First-principles data

compound  symmetry  theory  result
PdBi3  Im-3  r2SCAN+rVV10  plasma frequency 3.61 eV; v_F,rms 5.43 ×10⁵ m/s; ρλ 22.5 ×10⁻¹⁶ Ω m²
Zn2TaN3  Cmc21  r2SCAN  elastic shear modulus 60.4 GPa; modulus of elasticity 161 GPa; Poisson's ratio 0.33; crystallographic density D_x 7.78 g/cm³; bulk modulus 156 GPa; universal anisotropy index A^U 0.03
Ta3S2  Aem2  r2SCAN  average net Bader charge per Ta atom 0.73 e; average net Bader charge per S atom -1.10 e
ScZr2Ru4Al  R-3m  r2SCAN  L* 74; a* value -3; colour coordinate b* 0.00; C* 3
TlPbBr3  R3c  r2SCAN+rVV10  magnitude of C_Q(Br) 111 MHz; highest Br NQR frequency 55.5 MHz
FrGdCdSe3  Cmcm  r2SCAN+rVV10  occupation n_5d per Gd atom 1.8; occupation n_4f per Gd atom 7.1; Gd 4f-band center vs. VBM (occupied states) -4.45 eV; occupation n_4d per Cd atom 10; Cd 4d-band center vs. VBM (occupied states) -7.99 eV; occupation n_4p per Se atom 4.9
Mg6InSn5  Immm  r2SCAN  occupation n_5s per In atom 1.5; centre of gravity of the occupied In 5s states with respect to the Fermi energy -5.33 eV; occupation n_5p per In atom 2.7; centre of gravity of the occupied In 5p states with respect to the Fermi energy -3.22 eV; occupation n_5s per Sn atom 1.7; centre of gravity of the occupied Sn 5s states with respect to the Fermi energy -7.18 eV
K2CoF6  Fm-3m  r2SCAN+U  magnetisation μ_0M 0.089 T
Y2ZrIr2  Immm  r2SCAN  real part of the dielectric constant at a wavelength of 633 nm -1.4; optical dielectric constant (imaginary part, 633 nm) 21
C5H4ClNO2  P21/c  r2SCAN+rVV10 shifted to the HSE06 gap  calculated onset–gap separation (E_onset − E_gap) 0.07 eV; photon energy hν at the 10 per micron onset of direct absorption 3.79 eV; α_direct at λ = 589 nm 0.00 per μm; ideal solar cell efficiency η (thickness L = 0.5 μm, direct absorption) 0.3 %
Ba2Rh3Ge  R-3m  r2SCAN  zz component of the Ge electric-field-gradient tensor in its principal axis system -5.79 ×10²¹ V/m²; asymmetry parameter η of the Ge EFG tensor 0.00; magnitude of C_Q(Ge) 27.5 MHz; highest Ge NQR frequency 4.58 MHz
UO2(H3PO2)(H2PO2)2  P212121  r2SCAN  energy difference between the first and second conduction bands 0.00 eV; m_h* 6.0 m0; hole density-of-states effective mass 6.8 m0; valence-band effective DOS at 300 K 4.4e+20 per cm³; ΔE(VB1–VB2) 0.00 eV